Within B3LYP-D4/C-PCM with no outer waters, [Fe(C3H4N2)3(H2O)3]³⁺ dissolved in water (octahedral, sextet, ligand bound by 3 ring N, protonated at ring N ×3; ligand, in any protonation state: imidazole) is found to have a bond length from Fe to the ligand's ring N of 2.052 Å and a bond length from Fe to water of 2.113 Å.